Calculated properties

Nb8 Ta1 [I4/mmm], dilute limit of Mo doping by r2SCAN meta-GGA => heat of solution of Mo -0.26 eV, heat of solution of Mo at saturation 0.20 eV, change of volume by one atom of Mo -2.8 Å³
Co1 Ir2 [Immm], dilute limit of Mo doping by r2SCAN meta-GGA => heat of solution of Mo -0.84 eV, heat of solution of Mo at saturation 0.61 eV, change of volume by one atom of Mo 0.8 Å³
C2 Hf1 Ta1 [R3̄m], dilute limit of Mo doping by r2SCAN meta-GGA => heat of solution of Mo 0.13 eV, heat of solution of Mo at saturation 0.45 eV, change of volume by one atom of Mo -1.4 Å³
B1 ZrN, dilute limit of Mo doping by r2SCAN meta-GGA => heat of solution of Mo 0.48 eV, heat of solution of Mo at saturation 0.58 eV, change of volume by one atom of Mo -3.6 Å³
Si4 Ti5 [Pnma], dilute limit of Mo doping by r2SCAN meta-GGA => heat of solution of Mo -0.82 eV, heat of solution of Mo at saturation -0.24 eV, change of volume by one atom of Mo -2.3 Å³
C2 Si1 Ta4 [Cmcm], dilute limit of Mo doping by r2SCAN meta-GGA => heat of solution of Mo -0.17 eV, heat of solution of Mo at saturation 0.80 eV, change of volume by one atom of Mo -2.2 Å³
ScHf5N4 [C2/m], dilute Mo solute by r2SCAN meta-GGA => heat of solution of Mo 1.39 eV, heat of solution of Mo at saturation 1.58 eV, change of volume by one atom of Mo -5.3 Å³
Co7Pt [Fm-3m], dilute Mo solute by r2SCAN meta-GGA => heat of solution of Mo 0.90 eV, heat of solution of Mo at saturation 1.13 eV, change of volume by one atom of Mo 3.5 Å³
Rh1 Ru6 Ta5 [Immm], dilute limit of Mo doping by r2SCAN meta-GGA => heat of solution of Mo -0.31 eV, heat of solution of Mo at saturation -0.03 eV, change of volume by one atom of Mo 1.6 Å³
Ge3 Sn1 [P4̄m2], dilute limit of Mo doping by r2SCAN meta-GGA => heat of solution of Mo 2.20 eV, heat of solution of Mo at saturation 2.64 eV, change of volume by one atom of Mo 2.0 Å³